Computed values

In the lab, unstrained YSi (Cmcm) shows a band gap of 0 eV (metallic, no gap).
Q: What does DFT-LDA give for CrB-type YSi (Cmcm) (+1.6% uniaxial strain along [100])?
A: The theoretical bandgap energy is 0.0 eV.